Simulation summary

Within CCSD(T)//ωB97X-D3(BJ), the gas-phase dissociative electron attachment e⁻ + MeOCH2CH2OMe → CH3OCH2CH2 + OCH3⁻ (parent molecule: 1,2-dimethoxyethane) (remark: not checked against measurements) is found to have a 0 K thermochemical limit for the reaction of 2.07 eV.

the formation of the GeH₂(NCO)⁺/H⁻ ion pair in electron collisions with free GeH₃(NCO) molecules was studied in CCSD(T)//ωB97X-D3(BJ) (remark: not checked against measurements), where its 0 K thermochemical limit for the reaction equals 10.63 eV.

Within PBE0-D3(BJ)//ωB97X-D3(BJ), the gas-phase dissociative ionization e⁻ + TiCpMe → TiMe + Cp⁺ + 2 e⁻ (remark: not checked against measurements) is found to have a 0 K thermochemical limit for the reaction of 12.45 eV.

Within PBE0-D3(BJ)//ωB97X-D3(BJ), the gas-phase DI process e⁻ + Si₅H₁₂ → 2e⁻ + Si(SiH₃)₃⁺ + SiH₃ (remark: not checked against measurements) is found to have a 0 K thermochemical limit for the reaction of 10.36 eV.

the dissociative attachment process e + BCl₂Br → Br + BCl₂⁻ in the gas phase was studied in CCSD(T)//ωB97X-D3(BJ) (remark: not checked against measurements), where its 0 K thermochemical limit for the reaction equals 2.80 eV.

Within PBE0-D3(BJ)//ωB97X-D3(BJ), dissociative electron attachment to gas-phase C₂H₃Cl forming CH₂⁻ and CHCl (parent molecule: chloroethylene) (remark: not checked against measurements; a ground state's spin is unsure) is found to have a 0 K thermochemical limit for the reaction of 6.54 eV.

the gas-phase ion-pair formation e⁻ + TeOF → TeF⁺ + O⁻ + e⁻ was studied in B2GP-PLYP-D3(BJ)//ωB97X-D3(BJ) (remark: not checked against measurements), where its 0 K thermochemical limit for the reaction equals 11.59 eV.

Within ωB97M-V//ωB97X-D3(BJ), the gas-phase dissociative electron attachment e⁻ + MoOCl(OtBu) → MoOCl + OtBu⁻ (remark: not checked against measurements) is found to have a 0 K thermochemical limit for the reaction of 2.47 eV.

Within B2GP-PLYP-D3(BJ)//ωB97X-D3(BJ), the formation of the GeBr₃⁺/F⁻ ion pair in electron collisions with free GeFBr₃ molecules (remark: not checked against measurements) is found to have a 0 K thermochemical limit for the reaction of 9.63 eV.

Within CCSD(T)//ωB97X-D3(BJ), the gas-phase dissociative electron attachment e⁻ + GeH3I → GeH3⁻ + I (remark: not checked against measurements) is found to have a 0 K thermochemical limit for the reaction of 1.17 eV.

the gas-phase dissociative ionization e⁻ + YMeCl2 → YMeCl + Cl⁺ + 2 e⁻ was studied in ωB97M-V//ωB97X-D3(BJ) (remark: not checked against measurements), where its 0 K thermochemical limit for the reaction equals 18.39 eV.

Within B2GP-PLYP-D3(BJ)//ωB97X-D3(BJ), the gas-phase dissociative electron attachment e⁻ + PdCp(allyl) → PdCp⁻ (rearranged) + allyl (remark: not checked against measurements) is found to have a 0 K thermochemical limit for the reaction of 1.84 eV.

Within CCSD(T)//ωB97X-D3(BJ), the gas-phase dissociative electron attachment e⁻ + NMe2Pr → (CH3)2NCH2CH2⁻ + CH3 (parent molecule: N,N-dimethylpropylamine) (remark: not checked against measurements) is found to have a 0 K thermochemical limit for the reaction of 3.51 eV.

Within ωB97M-V//ωB97X-D3(BJ), the gas-phase dissociative ionization e⁻ + BaMe → Ba⁺ + CH3 + 2 e⁻ (remark: not checked against measurements) is found to have a 0 K thermochemical limit for the reaction of 6.96 eV.

Within PBE0-D3(BJ)//ωB97X-D3(BJ), Cl⁺ fragment ion production via e⁻ + CoCl₃ → CoCl₂ + Cl⁺ + 2e⁻ in the gas phase (remark: not checked against measurements) is found to have a 0 K thermochemical limit for the reaction of 14.91 eV.

Within r2SCAN-D4//ωB97X-D3(BJ), the ionizing electron–AlF(OH) collision producing AlF + OH⁺ + 2e in the gas phase (remark: not checked against measurements) is found to have a 0 K thermochemical limit for the reaction of 16.51 eV.

the gas-phase dissociative ionization e⁻ + CF2ClBr → CFClBr + F⁺ + 2 e⁻ was studied in PBE0-D3(BJ)//ωB97X-D3(BJ), where its 0 K thermochemical limit for the reaction equals 22.14 eV.

Within B2GP-PLYP-D3(BJ)//ωB97X-D3(BJ), ion-pair production in the gas phase (e + WO(NH₂)₂ → WO(NH₂)⁺ + NH₂⁻ + e) (remark: not checked against measurements; a ground state's spin is unsure) is found to have a 0 K thermochemical limit for the reaction of 11.63 eV.

Within ωB97M-V//ωB97X-D3(BJ), the gas-phase dissociative electron attachment e⁻ + Co(CO)(NO)(SMe2) → Co(CO)(SMe2) + NO⁻ (remark: not checked against measurements; spin-contaminated) is found to have a 0 K thermochemical limit for the reaction of 1.59 eV.

Within PBE0-D3(BJ)//ωB97X-D3(BJ), dissociative attachment (e + CrS → Cr⁻ + S, gas phase) (remark: not checked against measurements) is found to have a 0 K thermochemical limit for the reaction of 2.76 eV.

the gas-phase dissociative ionization e⁻ + SiFCl2Br → SiFClBr⁺ + Cl + 2 e⁻ was studied in B2GP-PLYP-D3(BJ)//ωB97X-D3(BJ) (remark: not checked against measurements), where its 0 K thermochemical limit for the reaction equals 12.66 eV.

the gas-phase dissociative ionization e⁻ + AlCl2(NMe2) → AlCl2⁺ + NMe2 + 2 e⁻ was studied in CCSD(T)//ωB97X-D3(BJ) (remark: not checked against measurements), where its 0 K thermochemical limit for the reaction equals 11.90 eV.

Within r2SCAN-D4//ωB97X-D3(BJ), dissociative electron attachment to gas-phase C₂F₅ forming CF₂⁻ and CF₃ (parent molecule: pentafluoroethyl radical) (remark: not checked against measurements) is found to have a 0 K thermochemical limit for the reaction of 2.13 eV.

Within CCSD(T)//ωB97X-D3(BJ), the gas-phase ion-pair formation e⁻ + ZnCl2(OH2) → ZnCl(OH2)⁺ + Cl⁻ + e⁻ (remark: not checked against measurements) is found to have a 0 K thermochemical limit for the reaction of 7.78 eV.

Within PBE0-D3(BJ)//ωB97X-D3(BJ), the gas-phase dissociative electron attachment e⁻ + AlMe2(Me-amd) → AlMe2⁻ + Me-amd (Me-amd: N,N'-dimethylacetamidinato) (remark: not checked against measurements) is found to have a 0 K thermochemical limit for the reaction of 4.18 eV.

Within r2SCAN-D4//ωB97X-D3(BJ), the gas-phase dissociative ionization e⁻ + InHEt2 → InHEt + C2H5⁺ + 2 e⁻ (remark: not checked against measurements) is found to have a 0 K thermochemical limit for the reaction of 10.44 eV.

Within PBE0-D3(BJ)//ωB97X-D3(BJ), the gas-phase dissociative ionization e⁻ + AcOnBu → nBu + OAc⁺ (rearranged) + 2 e⁻ (parent molecule: butyl acetate) is found to have a 0 K thermochemical limit for the reaction of 11.46 eV.

the gas-phase dissociative electron attachment e⁻ + GaCl2(OH) → GaCl(OH)⁻ + Cl was studied in PBE0-D3(BJ)//ωB97X-D3(BJ) (remark: not checked against measurements), where its 0 K thermochemical limit for the reaction equals 1.55 eV.

Within ωB97M-V//ωB97X-D3(BJ), the gas-phase dissociative electron attachment e⁻ + TiEtCl2 → TiEtCl⁻ (rearranged) + Cl (remark: not checked against measurements; a ground state's spin is unsure) is found to have a 0 K thermochemical limit for the reaction of 4.10 eV.

Within CCSD(T)//ωB97X-D3(BJ), the formation of the NiF⁺/F⁻ ion pair in electron collisions with free NiF₂ molecules (remark: not checked against measurements) is found to have a 0 K thermochemical limit for the reaction of 11.11 eV.

the gas-phase dissociative electron attachment e⁻ + Ni(vtms)(CO)2 → Ni(CO)2⁻ + SiMe3(vinyl) (vtms: vinyltrimethylsilane) was studied in B2GP-PLYP-D3(BJ)//ωB97X-D3(BJ) (remark: not checked against measurements; the double hybrid and the other functionals disagree; spin-contaminated), where its 0 K thermochemical limit for the reaction equals 3.05 eV.

Within r2SCAN-D4//ωB97X-D3(BJ), the formation of the Ge(NH₂)⁺/Cl⁻ ion pair in electron collisions with free GeCl(NH₂) molecules (remark: not checked against measurements) is found to have a 0 K thermochemical limit for the reaction of 7.61 eV.